ordered Hg0.375Cd0.625S0.875Se0.125 (P3m1, #156) | Stillinger-Weber (force field) | bulk modulus K 62 GPa
NiGeO3 (R-3, #148), R-3 atomic arrangement with 62% mixed pairs | DFT-HSE06 (remark: not the ground state) | ΔEf -1.47 eV/atom